First-principles data

As1 P1 Si2 Ta1 V1 (P4mm)
functional: SevenNet-0 (machine-learned potential)
energy of mixing from TaVSi2As2 and TaVSi2P2 in the P4mm structure: 44.10 meV/atom